Calculated properties

When a gallium atom occupying an aluminum lattice site in rhombohedral AlF3 is calculated with r2SCAN with HSE06 band edges (remark: an unsure finite-size correction; the host's gap may be too narrow), the (0/-2) CTL above the VBM is 9.59 eV and the (0/-2) CTL below the CBM is 0.93 eV.